Simulation summary

* HfZr2CN2 [No. 156], P substituting for N (next to 3 Hf and 3 Zr), 1 out of 8: r2SCAN meta-GGA density of states within about 0.4 eV of the Fermi level 0.286 states/eV per atom
* LiNiP2O7 [No. 5], neutral O vacancy (site 3 of 4), supercell size: 33 atoms: DFT (PBEsol) density of states within about 0.4 eV of the Fermi level 0.271 states/eV per atom, spin polarisation near the Fermi level -24.04 %, net spin moment of the cell 5.175 μB, largest spin moment on one atom 1.489 μB
* Hf7ZrCN7 [P1], S substituting for N (site 1 of 7), 1 in 14: DFT (PBEsol) density of states within about 0.4 eV of the Fermi level 0.237 states/eV per atom
* TaWMo [No. 107], Zr substituting for Ta, 1 out of 9: r2SCAN meta-GGA density of states within about 0.4 eV of the Fermi level 0.441 states/eV per atom
* W4GeSi7 [Amm2]: DFT (PBE) density of states within about 0.4 eV of the Fermi level 0.158 states/eV per atom
* Ta2NbN3 [No. 174]: DFT (PBE) density of states within about 0.4 eV of the Fermi level 0.122 states/eV per atom
* LiLaSnP2 [No. 47]: revPBE density of states within about 0.4 eV of the Fermi level 0.313 states/eV per atom
* SiGe2C [No. 115]: rSCAN density of states within about 0.4 eV of the Fermi level 0.054 states/eV per atom
* Y3Ag2AuMg3 [No. 38]: r²SCAN+rVV10 density of states within about 0.4 eV of the Fermi level 0.810 states/eV per atom
* Mo3ReS8 [Pmm2], Se substituting for S (site 1 of 4), 1 in 16: DFT (PBE) density of states within about 0.4 eV of the Fermi level 0.205 states/eV per atom
* PbSiGe2 [No. 115], neutral interstitial F, supercell size: 32 atoms: DFT (PBE) density of states within about 0.4 eV of the Fermi level 0.167 states/eV per atom
* AuBeSb [No. 36], neutral Au vacancy, supercell size: 24 atoms: revPBE density of states within about 0.4 eV of the Fermi level 0.132 states/eV per atom
* ordered Zr0.4Ti0.6N [No. 166]: DFT (PBE) density of states within about 0.4 eV of the Fermi level 0.398 states/eV per atom
* C54 TiGe2, Hf substituting for Ti, dopant: Hf, 25%: DFT (PBEsol) density of states within about 0.4 eV of the Fermi level 0.365 states/eV per atom
* W3MoSi8 [Cmmm], Al substituting for Si (next to 1 Mo, 5 Si and 4 W), 1 in 24: r2SCAN meta-GGA density of states within about 0.4 eV of the Fermi level 0.134 states/eV per atom
* HfTa3C4 [R-3m], neutral Hf vacancy, 32-atom cell: RPBE density of states within about 0.4 eV of the Fermi level 0.281 states/eV per atom
* WMo5 [No. 123], neutral interstitial C, supercell size: 24 atoms: DFT (PBEsol) density of states within about 0.4 eV of the Fermi level 0.647 states/eV per atom
* WMo [P2/m]: DFT-LDA density of states within about 0.4 eV of the Fermi level 0.569 states/eV per atom
* In3P2As [No. 164], Se substituting for P, 1 out of 8: r2SCAN meta-GGA density of states within about 0.4 eV of the Fermi level 0.376 states/eV per atom
* Ru3Al2Si [No. 164]: DFT-LDA density of states within about 0.4 eV of the Fermi level 0.506 states/eV per atom
* IrO2 [No. 136], Ta substituting for Ir, 1 out of 8: DFT-LDA density of states within about 0.4 eV of the Fermi level 0.404 states/eV per atom
* ordered Si2.5Ge1.5C [No. 8], Sb substituting for Ge (site 2 of 3), 1 out of 9: r²SCAN+SOC density of states within about 0.4 eV of the Fermi level 0.112 states/eV per atom
* AuTl2 [No. 140]: r²SCAN+D3(BJ) density of states within about 0.4 eV of the Fermi level 0.420 states/eV per atom
* AuBiTe4 [P2/m]: DFT-LDA density of states within about 0.4 eV of the Fermi level 0.403 states/eV per atom
* Cu2Se [No. 63]: r2SCAN meta-GGA density of states within about 0.4 eV of the Fermi level 0.057 states/eV per atom
* W3GeSi5 [Fmm2], neutral W vacancy (next to 3 Ge and 7 Si), 27-atom cell: DFT (PBE) density of states within about 0.4 eV of the Fermi level 0.185 states/eV per atom
* Cu2TlTe2 [No. 139]: BLYP density of states within about 0.4 eV of the Fermi level 0.348 states/eV per atom
* Hf4N3 [No. 160], Zr substituting for Hf (site 2 of 4), dopant: Zr, 25%: rev-vdW-DF2 (remark: doubtful) density of states within about 0.4 eV of the Fermi level 0.453 states/eV per atom
* ordered WSe0.5Te1.5 [No. 6]: optB86b-vdW density of states within about 0.4 eV of the Fermi level 0.274 states/eV per atom
* cubic ReO3, W substituting for Re, 1 out of 8: DFT (PBEsol) density of states within about 0.4 eV of the Fermi level 0.240 states/eV per atom
* Sn6Ge3Si5 [No. 8], Sb substituting for Sn (site 2 of 6), dopant: Sb, 16.7%: r2SCAN meta-GGA density of states within about 0.4 eV of the Fermi level 0.231 states/eV per atom
* Ba5Sn3 [No. 69]: r2SCAN meta-GGA density of states within about 0.4 eV of the Fermi level 0.460 states/eV per atom